Calculated properties

compound  symmetry  functional  calculated band gap [eV]
ScPt3Al  Cmmm  HSE06 hybrid DFT  0.00